When a free-standing 0.45 nm diameter [110] nanowire of ScAl [Pm-3m] (4 atoms per repeat, as Al2Sc2) is calculated with r2SCAN, the bond deficit of the ideal cut normalised to the bulk bond count (r_cut = 3.51 Å) is 64 % and the undercoordinated atom fraction (as cut, before relaxation) is 100 %.
We ran r2SCAN on a free-standing 1.16 nm diameter [110] nanowire of purple plague [Fm-3m] (25 atoms/cell, cell formula Al16Au9) and found that its bond deficit of the ideal cut normalised to the bulk bond count (r_cut = 3.12 Å) is 22 % and its undercoordinated atom fraction (as cut, before relaxation) is 72 %.
We ran r2SCAN on a free-standing 0.82 nm diameter [0001] nanowire of Pd2Al3 [P-3m1] (17 atoms per repeat, as Al10Pd7) and found that its bond deficit of the ideal cut normalised to the bulk bond count (r_cut = 3.08 Å) is 31 % and its undercoordinated atom fraction (as cut, before relaxation) is 82 %.